- NiCl2(10-14), reaction Ni* + 2 Cl* + Hhfac(g) → Ni vacancy + NiCl(hfac)(g) + HCl(g) at a top Ni atom (originally bonded to 5 Cl), 1.44 nm² cell: r²SCAN+rVV10 (remark: this method missed its lab check on which materials etch) overall reaction energy per removed atom 3.13 eV
- Al₂O₃ (bulk) in R-3c, etch reaction 1/2 Al2O3(s) + 3 HCl(g) + NH3(g) → AlCl3(NH3)(g) + 1.5 H2O(g): rev-vdW-DF2//r²SCAN+rVV10 (remark: only r2SCAN+rVV10 has a lab check's verdict) overall reaction energy per removed atom -0.21 eV
- five-coordinate site of α-AlF₃(011̄2), reaction Al* + 3 F* + Ga(NMe2)3(g) → Al vacancy + AlF2(NMe2)(g) + GaF(NMe2)2(g) at a top Al atom (originally bonded to 5 F), surface unit cell of 1.92 nm²: r²SCAN+rVV10 (remark: this method missed its lab check on which materials etch) overall reaction energy per removed atom 5.85 eV
- bare bixbyite In2O3(111), reaction In* + 3 HCl(g) + CH3CN(g) → In vacancy holding 3 H + InCl3(CH3CN)(g) at a top In atom (originally bonded to 5 O), 1.78 nm² cell: r²SCAN+rVV10 (remark: not checked against measurements; the last uptake includes an O atom's return to its site) overall reaction energy per removed atom -2.28 eV
- HfF₄ (100) surface, reaction Hf* + 4 F* + 2 H2(g) → Hf vacancy + HfH2F2(g) + 2 HF(g) at a top Hf atom (originally bonded to 6 F), surface unit cell of 1.52 nm²: RPBE//r²SCAN+rVV10 (remark: r2SCAN+rVV10 missed its lab check on which materials etch) overall reaction energy per removed atom 4.97 eV
- GaF₃(011̄2) surface with one added formula unit of GaF₃, reaction Ga* + 3 F* + 2 Al(CH3)3(g) → GaF(CH3)2(g) + 2 AlF(CH3)2(g) at the added Ga atom (originally bonded to 6 F), surface unit cell of 2.01 nm²: ωB97M-V//r²SCAN+rVV10 (remark: r2SCAN+rVV10 missed its lab check on which materials etch) overall reaction energy per removed atom 0.05 eV
- InF₃ (bulk) in R-3c, etch reaction InF3(s) + Hhfac(g) → InF2(hfac)(g) + HF(g): ωB97M-V//r²SCAN+rVV10 (remark: only r2SCAN+rVV10 has a lab check's verdict) overall reaction energy per removed atom 2.68 eV
- β-ZrF₄(1̄11) surface, reaction Zr* + 4 F* + TMEDA(g) → Zr vacancy + ZrF4(TMEDA)(g) (TMEDA = tetramethylethylenediamine) at a top Zr atom (originally bonded to 6 F), surface unit cell of 1.80 nm²: r²SCAN+rVV10 (remark: not checked against measurements) overall reaction energy per removed atom 0.70 eV
- ZnF₂ (110) surface, reaction Zn* + 2 F* + 2 NH3(g) → Zn vacancy + ZnF2(NH3)2(g) at a top Zn atom (originally bonded to 5 F), surface unit cell of 1.65 nm²: r²SCAN+rVV10 (remark: not checked against measurements) overall reaction energy per removed atom 2.19 eV
- ZnCl₂ (bulk) in Pna21, etch reaction ZnCl2(s) + 2 HCOOH(g) → Zn(HCOO)2(g) + 2 HCl(g): ωB97M-V//r²SCAN+rVV10 (remark: only r2SCAN+rVV10 has a lab check's verdict) overall reaction energy per removed atom 2.41 eV
- LaCl₃ (101̄0) surface, reaction La* + 3 Cl* + 3 Hacac(g) → La vacancy + La(acac)3(g) + 3 HCl(g) at a top La atom (originally bonded to 8 Cl), surface unit cell of 1.96 nm²: r²SCAN+rVV10 (remark: this method missed its lab check on which materials etch) overall reaction energy per removed atom 4.14 eV
- MgCl₂ (bulk) in R-3m, etch reaction MgCl2(s) + 2 NH3(g) → Mg(NH2)2(g) + 2 HCl(g): RPBE//r²SCAN+rVV10 (remark: only r2SCAN+rVV10 has a lab check's verdict) overall reaction energy per removed atom 4.50 eV
- Co(0001) with an adatom, reaction Co* + 2 HCl(g) + 2 CO(g) → CoCl2(CO)2(g) + H2(g) at the added Co atom (originally bonded to 3 Co), 1.31 nm² cell: rev-vdW-DF2//r²SCAN+rVV10 (remark: not checked against measurements; another spin state is close in energy) overall reaction energy per removed atom -1.91 eV
- non-crystalline HfO₂ with 6.7 F atoms per square nanometre, reaction Hf* + 4 F* + 3 SiBr4(g) → Hf vacancy + HfFBr3(g) + 3 SiFBr3(g) at a top Hf atom (originally bonded to 5 F and 1 O), surface unit cell of 1.19 nm²: r²SCAN+rVV10 (remark: this method missed its lab check on which materials etch; one patch of a glass that a learned potential made; the surface is metastable, as it has a lower form) overall reaction energy per removed atom 3.23 eV
- LaF₃ (bulk) in P-3c1, etch reaction LaF3(s) + Hhfac(g) → LaF2(hfac)(g) + HF(g): r²SCAN+rVV10 overall reaction energy per removed atom 4.06 eV
- CoCl₂ (101̄4) surface, reaction Co* + 2 Cl* + C2H6(g) → Co vacancy + CoCl(C2H5)(g) + HCl(g) at a top Co atom (originally bonded to 5 Cl), surface unit cell of 1.49 nm²: rev-vdW-DF2//r²SCAN+rVV10 (remark: r2SCAN+rVV10 missed its lab check on which materials etch; another spin state is close in energy) overall reaction energy per removed atom 3.98 eV
- bulk ScF3 in Pm-3m, etch reaction ScF3(s) + 2 H(Me2amd)(g) → ScF(Me2amd)2(g) + 2 HF(g) (Me2amd = N,N'-dimethylacetamidinate): rev-vdW-DF2//r²SCAN+rVV10 (remark: only r2SCAN+rVV10 has a lab check's verdict) overall reaction energy per removed atom 3.76 eV
- bulk ZnO in P63mc, etch reaction ZnO(s) + 2 CF3COOH(g) → Zn(CF3COO)2(g) + H2O(g): HSE06-D3(BJ)//r²SCAN+rVV10 (remark: only r2SCAN+rVV10 has a lab check's verdict) overall reaction energy per removed atom 0.96 eV
- SrF₂ (bulk) in Fm-3m, etch reaction SrF2(s) + CH3OH(g) → SrF(OCH3)(g) + HF(g): RPBE//r²SCAN+rVV10 (remark: only r2SCAN+rVV10 has a lab check's verdict) overall reaction energy per removed atom 4.02 eV
- fluorinated β-Ga₂O₃(010) with 11.6 F/nm², reaction Ga* + 3 F* + 3 HNMe2(g) → Ga vacancy + Ga(NMe2)3(g) + 3 HF(g) at a top Ga atom (originally bonded to 3 F and 2 O), surface unit cell of 1.37 nm²: HSE06-D3(BJ)//r²SCAN+rVV10 (remark: r2SCAN+rVV10 missed its lab check on which materials etch; the surface is metastable, as it has a lower form) overall reaction energy per removed atom 5.71 eV
- CdF₂ (111) surface, reaction Cd* + 2 F* + Al(CH3)3(g) → Cd vacancy + CdF(CH3)(g) + AlF(CH3)2(g) at a top Cd atom (originally bonded to 7 F), surface unit cell of 1.50 nm²: rev-vdW-DF2//r²SCAN+rVV10 (remark: r2SCAN+rVV10 missed its lab check on which materials etch) overall reaction energy per removed atom 2.06 eV
- HfF₄ (100) surface, reaction Hf* + 4 F* + PEt3(g) → Hf vacancy + HfF4(PEt3)(g) at a top Hf atom (originally bonded to 6 F), surface unit cell of 1.52 nm²: r²SCAN+rVV10 (remark: not checked against measurements) overall reaction energy per removed atom 2.58 eV
- fluorinated Y₂O₃(111) surface of the bixbyite phase at a F coverage of 3.1 nm⁻², reaction Y* + 3 F* + 3 Sn(acac)2(g) → Y vacancy + Y(acac)3(g) + 3 SnF(acac)(g) at a top Y atom (originally bonded to 3 O and 3 F), surface unit cell of 1.94 nm²: RPBE//r²SCAN+rVV10 (remark: r2SCAN+rVV10 missed its lab check on which materials etch) overall reaction energy per removed atom 3.77 eV
- m-HfO₂(1̄11) fluorinated to 18.3 F per nm², reaction Hf* + 4 F* + 2 Hacac(g) → Hf vacancy + HfF2(acac)2(g) + 2 HF(g) at a top Hf atom (originally bonded to already come out onto the surface, 6.3 Å from its site, and has 6 F), 1.31 nm² supercell with the surface rebuilt: HSE06-D3(BJ)//r²SCAN+rVV10 (remark: r2SCAN+rVV10 missed its lab check on which materials etch; the surface has many rebuilt forms, and lower ones may exist; the surface is metastable, as it has a lower form) overall reaction energy per removed atom 2.09 eV